First-principles data

[DFT-r2SCAN] Mo9Ge (P4/nmm): E_f = -0.01 eV per atom